Simulation summary

| formula | symmetry | system | theory | remark | axial hyperfine parameter b of ⁹¹Zr (defined by A∥ = a + 2b) [MHz] |
|---|---|---|---|---|---|
| hafnium zirconate | Pc | defect pair of Si replacing Hf and C replacing O, polar orthorhombic phase, Hf and Zr in alternate (001) planes, charge +1, spin 1/2, on the O site with 2 Hf and 1 Zr at a mean 2.11 Å, about C1 symmetry, nucleus: Zr with 7 O at 2.02 to 2.87 Å and 1 C at 2.45 Å, 2.45 Å from the atom with the most spin | r2SCAN on HSE06 geometries | the isotropic part lacks core polarization; in a test radical the isotropic part was over 25% off the all-electron value | 0.75 |
| monoclinic zirconium(IV) oxide | P2$_1$/c | Au replacing Zr, charge 0, spin 1/2, about C1 symmetry, nucleus: Zr with 7 O at 2.05 to 2.29 Å, 2.12 Å from the atom with the most spin | PBEsol on HSE06 geometries | this charge is never the stable one; the isotropic part lacks core polarization | 0.45 |